{"compound": "β-Si3N4(0001) with 6.0 Cl and 6.0 NH per nm²", "system": "surface N atom (bonded to H and 2 Si; 1.9 Å below the surface's top heavy atom; one of 9 alike)", "method": "r2SCAN+rVV10", "bond distance R(N–H) [Å]": 1.01, "min. N-Si bond distance [Å]": 1.69, "distance from N to its farthest bonded Si neighbor [Å]": 1.70}